We ran HSE06 on r²SCAN geometries on a Zn atom (with a share of the trapped electrons; neighbours O at 1.94, 2.04 and 2.42 Å; nearest metal Ga at 2.49 Å; 1.68 Å from the defect) at an O vacancy (charge 0; the missing O was bonded to 1 Ga and 2 Zn; nearest metals Zn at 1.7 Å, Ga at 1.9 Å, Zn at 2.5 Å, Zn at 3.3 Å and Ga at 3.8 Å) in a-InGaZnO4 (low density, 5.53 g/cc) (remark: such values missed their lab check; a learned potential made the glass; it may ionize in a larger cell) and found that its ⁶⁷Zn quadrupole coupling constant (C_Q) is 43.4 MHz and its electric field gradient asymmetry parameter is 0.36.